Computed values

F-43m AlP containing 7.6×10²⁰ cm⁻³ of Ge_Al defects (3.12% of Al sites), periodically repeated neutral dopants, lattice constants fixed at the undoped r2SCAN values, no SOC
functional: HSE06 on r2SCAN geometries
remark: not checked against measurements; its carriers are neither clearly free nor bound
energy shift of the top of the valence band on doping, with the cores of the host atoms lined up: -0.017 eV
Bloch spectral weight of the VB edge: 100 %
projection of the VBM state onto Ge: 0.6 %
VBM spin splitting (minority − majority): 0.011 eV
E_C(doped) − E_C(undoped) with the host cores aligned: -0.029 eV
CBM spectral weight: 99 %

Si(100)-(2×1), with one NH2 and one H on each dimer, and every NH2 on the same side of the row, N atom (bonded to 3 Si of the surface) of reacted NF3 (split into N (on Si) and 3 × F (on Si)), coverage 0.85 per nm²
functional: r2SCAN ΔSCF on r2SCAN+rVV10 geometries
remark: not checked against measurements; other products may be lower
E_B(N 1s) − E_B(N 1s of N bonded to 3 F in gas-phase NF3): -12.89 eV
N 1s CLS in the initial-state approximation, relative to N bonded to 3 F in an isolated NF3 molecule: -8.85 eV
final-state contribution to the N 1s core-level shift relative to N bonded to 3 F in gas-phase NF3: -4.04 eV

Cl loss from adsorbed SiH2Cl2 to give SiH2Cl* and Cl* on the Ni/Si termination of NiSi(111) after preadsorption of 2.6 PF3/nm², in-plane cell area 1.16 nm²
functional: optB88-vdW//rev-vdW-DF2
remark: the same calculation in rev-vdW-DF2 missed its lab check on clean surfaces' barriers; the saddle is mainly another motion than the bond's breaking
activation energy from the adsorbed reactant: 0.64 eV
reverse activation barrier from the separately adsorbed products: 2.06 eV
transition-state energy referenced to the vapour-phase reactant: 0.15 eV

reaction VOCl3 + (CH3)2NNH2 → VO(CH3N(CH3)NH)Cl2 + HCl in the gas phase
functional: transition-state theory with Eckart tunneling on r2SCAN-D4//ωB97X-D3(BJ)
remark: the same calculation in ωB97M-V missed its lab check on rates; overstated, as the saddle lies below the reactants
log10 k at 100 °C (high-pressure limit, k in cm³ molecule⁻¹ s⁻¹): -13.7
log10 k at 200 °C (high-pressure limit, k in cm³ molecule⁻¹ s⁻¹): -14.1
log10 k at 300 °C (high-pressure limit, k in cm³ molecule⁻¹ s⁻¹): -14.4
log10 k at 400 °C (high-pressure limit, k in cm³ molecule⁻¹ s⁻¹): -14.5

vacant oxygen site near the boundary between the HfO2 overlayer and indium-terminated InP(001), 1.2 Å into the amorphous HfO2 from interface 1, the upper cation-terminated (001) face of InP against HfO2, at a site bonded to 2 Hf + 1 In
functional: r2SCAN
remark: one site in one model; a nearby site is lower; a lower state of another sort isn't counted; a lower structure may be missing; the same calculation in HSE06 missed its lab check
effective correlation energy U for defect charge q = +1: -0.14 eV

hexagonal La2O3 [P-3m1], Al on La's site next to Zr on La's site, charge 0, spin 1/2, about Cs symmetry, nucleus: La with 7 O at 2.37 to 2.78 Å, 6.43 Å from the atom with the most spin, mean of 2 alike
functional: HSE06
remark: hardly checked against measurements for such a metal; this charge is never the stable one; the isotropic part lacks core polarization
isotropic hyperfine constant a_iso of ¹³⁹La: 7.89 MHz
lanthanum-139 axial hyperfine parameter b (with A∥ = a + 2b): -0.14 MHz

bare (001) surface of monoclinic HfO2, surface Hf atom (bonded to 4 O, and to O of the adsorbate; 0.9 Å below the adsorbate-free surface's top heavy atom) beside intact adsorbed iPrOH, surface coverage 0.95 nm⁻²
functional: r2SCAN ΔSCF on r2SCAN+rVV10 geometries
remark: its lab check passed, but had no case like this; the surface is metastable, as it has a lower form; at best metastable, as a reacted form is lower; a bond of the surface opens; less sure for a transition metal in a compound
Hf 4f7/2 binding energy shift relative to the substrate peak: 0.26 eV
initial-state Hf 4f7/2 chemical shift referenced to the substrate signal: 0.01 eV
relaxation contribution to the Hf 4f7/2 chemical shift with respect to the substrate peak: 0.25 eV

niobium nitride [P-6m2], vacancy-mediated Sc diffusion, replacing niobium, with a niobium-site vacancy as its partner
functional: RPBE on r2SCAN geometries
remark: not checked against measurements
solute–vacancy binding energy (positive = attractive): 0.53 eV